With optB88-vdW//r2SCAN+rVV10, we obtain for tris(acetylacetonato)ruthenium adsorbed on a full inhibitor layer of (dimethylamino)trimethylsilane (bound by SiMe3(NMe2) + H* → SiC3H9* + C2H7N; 0.7 per nm²) on methylated a-SiO2 (SiOCH model) with 2.8 Si-CH3 and 1.4 OH per nm² (1.45 nm² supercell) (remark: not checked against measurements; crowded by its periodic images; one patch of a glass that a learned potential made; the slab may have a lower form) a molecular adsorption energy (negative if bound) of -1.53 eV.
With rev-vdW-DF2//r2SCAN+rVV10, we obtain for tetrakis(dimethylamido)hafnium adsorbed on a full inhibitor layer of butanal (bound by butanal → C4H7O* + ½ H2; 5.6 per nm²) on bare TiN(100) (1.78 nm² cell) (remark: not checked against measurements) a molecular adsorption energy (negative if bound) of -0.60 eV.
With RPBE//r2SCAN+rVV10, we obtain for butanal adsorbed on clean Mo(110) (1.12 nm² supercell) (remark: not checked against measurements) a molecular adsorption energy (negative if bound) of -1.01 eV.
Calculations on hexamethyldisilazane adsorbed on amorphous HfO2 film surface with an areal OH density of 6.7/nm² (1.19 nm² supercell) with HSE06-D3(BJ)//r2SCAN+rVV10 (remark: not checked against measurements; one patch of a glass that a learned potential made) yield a molecular adsorption energy (negative if bound) of -1.33 eV.
With r2SCAN+rVV10, we obtain for (cyclopentadienyl)tris(dimethylamido)hafnium adsorbed on a full inhibitor layer of benzotriazole (bound by benzotriazole → C6H5N3*; 2.0 per nm²) on clean W(110) (1.48 nm² supercell) (remark: not checked against measurements; the adsorbed precursor has a lower state, perhaps behind a barrier) a molecular adsorption energy (negative if bound) of -1.25 eV.
Calculations on tris(acetylacetonato)ruthenium adsorbed on a full inhibitor layer of acetic acid (bound by AcOH + NH2* → C2H3O2* + NH3; 4.3 per nm²) on a-Si3N4 with an areal density of 4.3 per nm² for NH2 and 4.3 per nm² for NH (1.16 nm² supercell) with r2SCAN+rVV10 (remark: not checked against measurements; crowded by its periodic images; one patch of a glass that a learned potential made; the slab has a lower form) yield a molecular adsorption energy (negative if bound) of -0.97 eV.
Calculations on bis(cyclopentadienyl)dimethylhafnium adsorbed on amorphous Al2O3 film surface with an areal OH density of 7.2/nm² (1.11 nm² supercell) with r2SCAN+rVV10 (remark: not checked against measurements; includes a surface proton's move; one patch of a glass that a learned potential made; the slab has a lower form) yield a molecular adsorption energy (negative if bound) of -1.02 eV.
With r2SCAN+rVV10, we obtain for (1-ethyl-1,4-cyclohexadiene)(ethylbenzene)ruthenium adsorbed on a full inhibitor layer of trimethoxy(propyl)silane (bound by Si(nPr)(OMe)3 → SiC6H15O3* + ½ H2; 1.9 per nm²), less one molecule per cell, on clean Ru(0001) (1.57 nm² supercell) (remark: not checked against measurements) a molecular adsorption energy (negative if bound) of -1.82 eV.